Simulation summary

Hf1 P2 Yb1 (R-3m, rhombohedral) was studied in r2SCAN, where its CIE 1976 lightness equals 68, its redness (a*) equals 2, its CIELAB yellow-blue coordinate b* equals -4 and its C*$_{ab}$ equals 4.

Within r2SCAN, Ga1 Hf1 Ta1 (Fmmm, orthorhombic) is found to have a CIE 1976 lightness of 75, a redness (a*) of 2, a CIELAB yellow-blue coordinate b* of 1 and a C*$_{ab}$ of 2.

Within r2SCAN, La1 S2 Y1 (R-3m, rhombohedral) is found to have a CIE 1976 lightness of 75, a redness (a*) of 11, a CIELAB yellow-blue coordinate b* of 22 and a C*$_{ab}$ of 25.

Mg1 Pd6 Pt2 (P4$_{2}$/mnm, tetragonal) was studied in r2SCAN, where its CIE 1976 lightness equals 86, its redness (a*) equals 0.00, its CIELAB yellow-blue coordinate b* equals 4 and its C*$_{ab}$ equals 4.

In1 Mg1 N2 Zr4 (P-6m2, hexagonal) was studied in r2SCAN, where its CIE 1976 lightness equals 77, its redness (a*) equals -2, its CIELAB yellow-blue coordinate b* equals 1 and its C*$_{ab}$ equals 3.

Within r2SCAN+rVV10, Bi4 Cd1 Ga4 S1 (R3m, rhombohedral) is found to have a CIE 1976 lightness of 68, a redness (a*) of 6, a CIELAB yellow-blue coordinate b* of 0.00 and a C*$_{ab}$ of 6.

Within r2SCAN, Cu1 Gd1 Ru1 (Imma, orthorhombic) is found to have a CIE 1976 lightness of 81, a redness (a*) of 1, a CIELAB yellow-blue coordinate b* of 2 and a C*$_{ab}$ of 2.

Within r2SCAN, In2 Mg3 Sn1 (P4/mmm, tetragonal) is found to have a CIE 1976 lightness of 93, a redness (a*) of -3, a CIELAB yellow-blue coordinate b* of 0.00 and a C*$_{ab}$ of 3.

Within r2SCAN, Nb3 Si4 Ti2 (P2$_{1}$/c, monoclinic) is found to have a CIE 1976 lightness of 76, a redness (a*) of 0.00, a CIELAB yellow-blue coordinate b* of 3 and a C*$_{ab}$ of 3.

Co4 Ge6 In1 (I-42m, tetragonal) was studied in r2SCAN, where its CIE 1976 lightness equals 75, its redness (a*) equals 0.00, its CIELAB yellow-blue coordinate b* equals -1 and its C*$_{ab}$ equals 1.

Within r2SCAN, MoMnIrSi (F-43m) is found to have a CIE 1976 lightness of 80, a redness (a*) of -5, a CIELAB yellow-blue coordinate b* of 3 and a C*$_{ab}$ of 6.

B2 Co2 Nd1 (I4/mmm, tetragonal) was studied in r2SCAN, where its CIE 1976 lightness equals 76, its redness (a*) equals 0.00, its CIELAB yellow-blue coordinate b* equals 9 and its C*$_{ab}$ equals 9.